Ru2Hf2C3 (space group C2/m), +2.25% uniaxial strain along [001]; PBEsol; cell volume per atom: 12 A^3/atom
Na$_{2}$Sc$_{2}$As$_{2}$O (space group I4/mmm); PBEsol; DOS near E$_{F}$ (about ±0.2 eV): 0.104 states/eV per atom